DFT results

formula; space group; system; functional; remark; result
TiCu5; F-43m; -; HISS; -; volume 12.8 A^3/atom
HfCdF₆; P-3, #147; -; DFT-r2SCAN; doubtful: it includes the strain energy of another functional's geometry; energy difference ΔE with respect to the R-3 ordered configuration 142.9 meV per atom
Cr₅CuSe₈; F-43m, #216; -; AM05; -; calculated band-gap energy 0.00 eV
Al₃B₃N₃SbP₂; P31m, #157; +1.5% biaxial strain in the (0001) plane, other dimensions held; evGW0@PBEsol; -; "optical absorption threshold at 10 per micron 3.302 eV; reflectivity at 589 nm 24.07 %; RI at 589 nm 2.925; k at 589 nm 0.048; RI at 193 nm 2.476; k at 193 nm 1.681"
RhNi₃Y₂B₄C₂; C222, #21; -; TM; -; near-Fermi-level density of states (DOS, window half-width ≈ 0.4 eV) 0.300 states/eV per atom
Au6InSb; I4/mmm; -; DFT-HSE06; -; "near-Fermi-level density of states (DOS, window half-width ≈ 0.2 eV) 0.239 states/eV per atom; single-crystal elastic constant C11 142.9 GPa; single-crystal elastic constant C12 70.81 GPa; single-crystal elastic constant C13 105.3 GPa; single-crystal elastic constant C33 201.1 GPa; single-crystal elastic constant C44 28.24 GPa"
Co5Mn3; Pmm2; -; DFT-PBEsol; -; "density 9.502 g cm⁻³; mean nearest-neighbour distance 2.393 Å; unit-cell edge length a 2.413 Å; b lattice parameter 7.853 Å; c-axis length 4.237 Å; average of the 12 shortest interatomic distances from the Mn site 2.418 Å"
Al₆CuNiIr₂; Amm2, #38; -; mBEEF; -; near-Fermi-level density of states (DOS, window half-width ≈ 0.2 eV) 0.322 states/eV per atom
C₃H₃BrN₂O₃; P2₁/m, #11; -; SCAN+rVV10; -; electron band mass 4.65 m_0
C₂₂H₁₂O₂; P1, #1; -; HSE06+D3(BJ); -; electron band mass 1.48 m_0
Zn₂NiIr₂Zr₃Mg; Amm2, #38; -; SevenNet-0 (machine-learned potential); doubtful: it relaxed to a cell whose proportions differ from the given one's by over 8%; bulk modulus K 125 GPa
La4Ag5Au; Amm2; -; HISS; -; near-Fermi-level density of states (DOS, window half-width ≈ 0.2 eV) 0.673 states/eV per atom